Computed values

Compound  Space group  System  Method  Remark  Highest zone-center phonon [cm⁻¹]
Cu2PdFe  P4mm  -  HSE06  without LO-TO splitting  237
TlGaPAs  R3m  on the lattice of InGaPAs  PBEsol  without LO-TO splitting  358